ordered Mg0.5Zn0.5Se0.5Te0.5 in Pmm2, +1% biaxial strain in the (001) plane / PBEsol / lowest optical phonon at the zone centre (negative if imaginary): 55.38 cm⁻¹
Al2BN3, two-dimensional crystal, -1% biaxial strain in its plane / PBE / lowest optical phonon at the zone centre (negative if imaginary): 163.5 cm⁻¹
ordered Sc0.6Al0.2Ga0.2N in Imm2 / r2SCAN / lowest optical phonon at the zone centre (negative if imaginary): -82.56 cm⁻¹ / mean electronic relative permittivity: 7.997 / long-wavelength refractive index (mean over directions): 2.828
Zr3Si5Ge8 in Pmm2 / PET-MAD-S 1.6 (machine-learned potential) / lowest optical phonon at the zone centre (negative if imaginary): -64.50 cm⁻¹
ordered Zr0.5Ti0.5O2 in Pmma, -1.5% biaxial strain in the (001) plane / r2SCAN / lowest optical phonon at the zone centre (negative if imaginary): -111.2 cm⁻¹ / mean electronic relative permittivity: 4.984 / long-wavelength refractive index (mean over directions): 2.232; vs expt.: Zr0.5Ti0.5O2 (Pbcn): refractive index = 2.2 (film, at 500 nm)
Sn-Bi compound SnBi in I-4m2, +2.4% biaxial strain in the (100) plane / PBE / lowest optical phonon at the zone centre (negative if imaginary): 35.56 cm⁻¹
Al4NP3 in R3m / PET-MAD-S 1.6 (machine-learned potential) / lowest optical phonon at the zone centre (negative if imaginary): 95.44 cm⁻¹
AgCu2Al2 in R3m / EAM (force field) / lowest optical phonon at the zone centre (negative if imaginary): 53.01 cm⁻¹